tetragonal C7H8N2 (space group I-4, no. 82) by r2SCAN+rVV10 -> electron density of states mass 8.8 m_e, effective density of conduction states at 300 K 6.6e+20 per cm³, distance to the next conduction band 0.05 eV, hole mass 29 m_e, hole density of states mass 23 m_e, effective density of valence states at 300 K 2.7e+21 per cm³
Cs2Pb(SeO3)2 (space group R-3m) by r²SCAN -> electron density of states mass 0.48 m_e, effective density of conduction states at 300 K 8.3e+18 per cm³, distance to the next conduction band 0.89 eV, hole mass 3.5 m_e, hole density of states mass 10 m_e, effective density of valence states at 300 K 7.9e+20 per cm³
triclinic C14H19NO3S (space group P-1, no. 2) by r2SCAN+rVV10 -> electron density of states mass 11 m_e, effective density of conduction states at 300 K 9.3e+20 per cm³, distance to the next conduction band 0.00 eV, hole mass 7.4 m_e, hole density of states mass 6.2 m_e, effective density of valence states at 300 K 3.9e+20 per cm³
tetragonal BaCu2EuF2Te2 (space group P4mm, no. 99) by r²SCAN -> electron density of states mass 0.46 m_e, effective density of conduction states at 300 K 8e+18 per cm³, distance to the next conduction band of its spin 0.51 eV, hole density of states mass 46 m_e, effective density of valence states at 300 K 7.9e+21 per cm³, distance to the next valence band of its spin 0.00 eV
C10H14DyN3O10 (space group P-1) by r2SCAN+rVV10 -> electron density of states mass 11 m_e, effective density of conduction states at 300 K 8.8e+20 per cm³, distance to the next conduction band 0.06 eV, hole density of states mass 19 m_e, effective density of valence states at 300 K 2.1e+21 per cm³, distance to the next valence band 0.05 eV
orthorhombic K8Sb2Se (space group Immm, no. 71) by r2SCAN+rVV10 -> electron density of states mass 0.21 m_e, effective density of conduction states at 300 K 2.4e+18 per cm³, distance to the next conduction band 1.04 eV, hole mass 2.9 m_e, hole density of states mass 4.7 m_e, effective density of valence states at 300 K 2.5e+20 per cm³
hexagonal EuFrO2 (space group P63/mmc, no. 194) by r²SCAN -> electron density of states mass 3.7 m_e, effective density of conduction states at 300 K 1.8e+20 per cm³, distance to the next conduction band of its spin 0.00 eV, distance to the conduction bottom of the other spin 2.20 eV, hole mass 2.5 m_e, hole density of states mass 4.3 m_e
Sr2AlTiS5 (space group Cmc21) by r²SCAN -> electron density of states mass 11 m_e, effective density of conduction states at 300 K 9.3e+20 per cm³, distance to the next conduction band of its spin 0.21 eV, hole mass 14 m_e, hole density of states mass 15 m_e, effective density of valence states at 300 K 1.5e+21 per cm³
monoclinic CaS8Si2Y2 (space group Cc, no. 9) by r²SCAN -> electron density of states mass 7.8 m_e, effective density of conduction states at 300 K 5.5e+20 per cm³, distance to the next conduction band 0.00 eV, hole mass 6.1 m_e, hole density of states mass 8.8 m_e, effective density of valence states at 300 K 6.6e+20 per cm³
C3H8MgN2O6 (space group P212121) by r2SCAN+rVV10 -> electron density of states mass 10 m_e, effective density of conduction states at 300 K 8.3e+20 per cm³, distance to the next conduction band 0.00 eV, hole mass 10 m_e, hole density of states mass 13 m_e, effective density of valence states at 300 K 1.2e+21 per cm³
Cs3SrHg2F9 (space group P-3m1) by r²SCAN -> electron density of states mass 0.55 m_e, effective density of conduction states at 300 K 1e+19 per cm³, distance to the next conduction band 2.34 eV, hole mass 2.1 m_e, hole density of states mass 10 m_e, effective density of valence states at 300 K 8.4e+20 per cm³
monoclinic Br4F2K2Nb (space group C2/m, no. 12) by r2SCAN+rVV10 -> electron density of states mass 8.7 m_e, effective density of conduction states at 300 K 6.4e+20 per cm³, distance to the next conduction band of its spin 0.00 eV, hole mass 16 m_e, hole density of states mass 15 m_e, effective density of valence states at 300 K 1.5e+21 per cm³
AlThSbO6 (space group P312) by r²SCAN -> electron density of states mass 0.65 m_e, effective density of conduction states at 300 K 1.3e+19 per cm³, distance to the next conduction band 1.23 eV, hole mass 2.6 m_e, hole density of states mass 9.1 m_e, effective density of valence states at 300 K 6.9e+20 per cm³
rhombohedral Br6Hg2KRb (space group R3, no. 146) by r2SCAN+rVV10 -> electron density of states mass 0.34 m_e, effective density of conduction states at 300 K 5.1e+18 per cm³, distance to the next conduction band 4.23 eV, hole mass 0.69 m_e, hole density of states mass 3.8 m_e, effective density of valence states at 300 K 1.9e+20 per cm³
cubic Mg3MnS4 (space group P-43m, no. 215) by r²SCAN -> electron density of states mass 1.2 m_e, effective density of conduction states at 300 K 3.5e+19 per cm³, distance to the next conduction band of its spin 0.08 eV, hole mass 1.5 m_e, hole density of states mass 4.2 m_e, effective density of valence states at 300 K 2.2e+20 per cm³
monoclinic CeCs2PmS4 (space group P2/m, no. 10) by r2SCAN+rVV10 -> electron density of states mass 0.74 m_e, effective density of conduction states at 300 K 1.6e+19 per cm³, distance to the next conduction band of its spin 0.01 eV, distance to the conduction bottom of the other spin 0.05 eV, hole density of states mass 14 m_e, effective density of valence states at 300 K 1.2e+21 per cm³
triclinic Ag4F7Pd (space group P1, no. 1) by r²SCAN -> electron density of states mass 3.6 m_e, effective density of conduction states at 300 K 1.7e+20 per cm³, distance to the next conduction band of its spin 0.97 eV, distance to the conduction bottom of the other spin 0.99 eV, hole mass 10 m_e, hole density of states mass 7.5 m_e
monoclinic Ga2O7V2 (space group C2/c, no. 15) by r2SCAN+U -> electron density of states mass 4.2 m_e, effective density of conduction states at 300 K 2.2e+20 per cm³, distance to the next conduction band of its spin 0.00 eV, distance to the conduction bottom of the other spin 0.90 eV, hole mass 4.1 m_e, hole density of states mass 2.6 m_e
rhombohedral CsF6N (space group R-3m, no. 166) by r²SCAN -> electron density of states mass 1.9 m_e, effective density of conduction states at 300 K 6.6e+19 per cm³, distance to the next conduction band 3.76 eV, hole mass 9.5 m_e, hole density of states mass 15 m_e, effective density of valence states at 300 K 1.5e+21 per cm³
cubic F6MgRb2Zn (space group Fm-3m, no. 225) by r²SCAN -> electron density of states mass 0.52 m_e, effective density of conduction states at 300 K 9.3e+18 per cm³, distance to the next conduction band 3.50 eV, hole mass 11 m_e, hole density of states mass 28 m_e, effective density of valence states at 300 K 3.7e+21 per cm³
monoclinic GeS2Sr (space group C2/m, no. 12) by r2SCAN+rVV10 -> electron density of states mass 0.40 m_e, effective density of conduction states at 300 K 6.3e+18 per cm³, distance to the next conduction band 1.63 eV, hole mass 0.22 m_e, hole density of states mass 0.51 m_e, effective density of valence states at 300 K 9e+18 per cm³
tetragonal Cl12Rb4RhSb (space group P4/mmm, no. 123) by r2SCAN+rVV10 -> electron density of states mass 1.0 m_e, effective density of conduction states at 300 K 2.5e+19 per cm³, distance to the next conduction band 2.02 eV, hole mass 3.2 m_e, hole density of states mass 4.3 m_e, effective density of valence states at 300 K 2.2e+20 per cm³
tetragonal FLaSe2Sr (space group P4/nmm, no. 129) by r2SCAN+rVV10 -> electron density of states mass 0.89 m_e, effective density of conduction states at 300 K 2.1e+19 per cm³, distance to the next conduction band 0.49 eV, hole mass 1.5 m_e, hole density of states mass 13 m_e, effective density of valence states at 300 K 1.1e+21 per cm³
hexagonal Ca(OH)Br (calcium hydroxide bromide) (space group P63mc, no. 186) by r²SCAN -> electron density of states mass 0.37 m_e, effective density of conduction states at 300 K 5.7e+18 per cm³, distance to the next conduction band 0.80 eV, hole mass 2.1 m_e, hole density of states mass 4.0 m_e, effective density of valence states at 300 K 2e+20 per cm³
orthorhombic AgCa2F8Ga (space group Cmmm, no. 65) by r²SCAN -> electron density of states mass 0.62 m_e, effective density of conduction states at 300 K 1.2e+19 per cm³, distance to the next conduction band 2.84 eV, hole mass 4.1 m_e, hole density of states mass 10 m_e, effective density of valence states at 300 K 7.9e+20 per cm³
tetragonal NH4GaF4 (ammonium tetrafluorogallate) (space group I4/mcm, no. 140) by r2SCAN+rVV10 -> electron density of states mass 0.52 m_e, effective density of conduction states at 300 K 9.3e+18 per cm³, distance to the next conduction band 3.00 eV, hole mass 6.5 m_e, hole density of states mass 8.4 m_e, effective density of valence states at 300 K 6.1e+20 per cm³
rhombohedral CaMgS8Sc4 (space group R3m, no. 160) by r²SCAN -> electron density of states mass 1.5 m_e, effective density of conduction states at 300 K 4.5e+19 per cm³, distance to the next conduction band 0.00 eV, hole mass 4.1 m_e, hole density of states mass 9.5 m_e, effective density of valence states at 300 K 7.4e+20 per cm³
orthorhombic AsInSi (space group Imm2, no. 44) by r2SCAN+rVV10 -> electron density of states mass 0.66 m_e, effective density of conduction states at 300 K 1.3e+19 per cm³, distance to the next conduction band 0.32 eV, hole mass 0.24 m_e, hole density of states mass 0.43 m_e, effective density of valence states at 300 K 7.1e+18 per cm³
tetragonal Cl3Fr2K5O2 (space group I4/mmm, no. 139) by r2SCAN+rVV10 -> electron density of states mass 0.41 m_e, effective density of conduction states at 300 K 6.7e+18 per cm³, distance to the next conduction band 0.72 eV, hole mass 2.1 m_e, hole density of states mass 5.3 m_e, effective density of valence states at 300 K 3.1e+20 per cm³
triclinic Ra2Te3 (space group P-1, no. 2) by r2SCAN+rVV10 -> electron density of states mass 1.2 m_e, effective density of conduction states at 300 K 3.5e+19 per cm³, distance to the next conduction band 1.07 eV, hole mass 0.72 m_e, hole density of states mass 1.5 m_e, effective density of valence states at 300 K 4.4e+19 per cm³
rhombohedral Ag2F6Pt (space group R-3, no. 148) by r2SCAN+rVV10 -> electron density of states mass 9.7 m_e, effective density of conduction states at 300 K 7.5e+20 per cm³, distance to the next conduction band 0.14 eV, hole mass 11 m_e, hole density of states mass 24 m_e, effective density of valence states at 300 K 2.9e+21 per cm³
trigonal Cl6KLiNp (space group P-31c, no. 163) by r2SCAN+rVV10 -> electron density of states mass 22 m_e, effective density of conduction states at 300 K 2.6e+21 per cm³, distance to the next conduction band of its spin 0.00 eV, distance to the conduction bottom of the other spin 0.49 eV, hole density of states mass 18 m_e, effective density of valence states at 300 K 1.9e+21 per cm³